First-principles data

r2SCAN+rVV10 predicts that a free-standing (011) film of 12 cation layers cut from polar orthorhombic (Pca21) HfO2 (polar axis c, bare) (remark: not checked against measurements; it may have no barrier to the lower form; only metastable) has an effective CN in cation plane 1, counted from the surface toward which the polarization points of 5.3 and an effective CN in cation plane 2, counted from the surface toward which the polarization points of 6.7.
r2SCAN+rVV10 predicts that an unsupported (111) thin film of fluorite-structured CeO₂ (Fm-3m) with 5 cation layers (51 Å² surface cell, 1 × (one O swapped for 2 Cl) on each of the top and bottom faces) (remark: not checked against measurements) has an effective coordination number in cation layer 1 from the surface, averaged over both faces of 6.9, an effective coordination number in cation layer 2 from the surface, averaged over both faces of 8.0 and an effective coordination number in cation layer 3 from the surface, averaged over both faces of 8.0.
r2SCAN+rVV10 predicts that a free-standing Hf₀.₅Zr₀.₅O₂ slab (parent phase: tetragonal P42/nmc, orientation: (100), cation layers: 8) (hkl relative to a 3.6 Å × 3.6 Å × 5.2 Å cell, alternating Hf and Zr cation planes, each surface covered with 1 H₂O per 37 Å² cell) (remark: not checked against measurements; it may have no barrier to the lower form; only metastable) has an effective coordination number in cation layer 1 from the surface, averaged over both faces of 5.9, an effective coordination number in cation layer 2 from the surface, averaged over both faces of 7.0, an effective coordination number in cation layer 3 from the surface, averaged over both faces of 6.5 and an effective coordination number in cation layer 4 from the surface, averaged over both faces of 6.7.
r2SCAN+rVV10 gives a free-standing (11-20) film of 9 cation layers cut from hexagonal (P-3m1) La2O3 (indexed on a 3.9 × 3.9 × 6.1 Å cell, bare) (remark: not checked against measurements) an effective coordination number in cation layer 1 from the surface, averaged over both faces of 4.1, an effective coordination number in cation layer 2 from the surface, averaged over both faces of 6.4, an effective coordination number in cation layer 3 from the surface, averaged over both faces of 6.1, an effective coordination number in cation layer 4 from the surface, averaged over both faces of 5.9 and an effective coordination number in cation layer 5 from the surface, averaged over both faces of 6.0.
r2SCAN+rVV10 predicts that a substrate-free GeO₂ film (tetragonal rutile, P42/mnm) with (101) orientation and 6 layers of cations (2×1 in-plane cell, 2 excess O bonded as peroxide on each of the two surfaces per 46 Å²) (remark: not checked against measurements) has an effective coordination number in cation layer 1 from the surface, averaged over both faces of 4.5, an effective coordination number in cation layer 2 from the surface, averaged over both faces of 6.0 and an effective coordination number in cation layer 3 from the surface, averaged over both faces of 6.0.
r2SCAN+rVV10 gives a free-standing α-PbO₂-type (Pbcn) SnO₂(001) slab with 4 cation layers (indices based on a 4.7 × 5.7 × 5.2 Å unit cell, bare surfaces) (remark: not checked against measurements; it may have no barrier to the lower form; only metastable) an effective coordination number in cation layer 1 from the surface, averaged over both faces of 4.8 and an effective coordination number in cation layer 2 from the surface, averaged over both faces of 5.9.